Simulation summary

A Ga atom (bonded to 4 O; 3.00 Å from the defect) at interstitial H (charge +1; as a hydroxyl; nearest metals Ga at 2.3 Å, Ga at 2.4 Å, Ga at 2.7 Å, Ga at 2.7 Å and Ga at 3.0 Å) in amorphous Ga2O3 was studied in HSE06 on r²SCAN geometries (remark: such values missed their lab check; a learned potential made the glass), where its ⁷¹Ga quadrupolar coupling constant C_Q equals 15.0 MHz. A Ga atom (bonded to 4 O; 3.61 Å from the defect) at an O vacancy (charge +2; the missing O was bonded to 3 Ga; nearest metals Ga at 1.9 Å, Ga at 2.6 Å, Ga at 2.8 Å, Ga at 3.0 Å and Ga at 3.0 Å) in amorphous oxide of Ga and Zn in the atomic ratio 5:1 was studied in HSE06 on r²SCAN geometries (remark: such values missed their lab check; a learned potential made the glass; includes a lasting rearrangement of the glass), where its ⁷¹Ga quadrupolar coupling constant C_Q equals 18.9 MHz.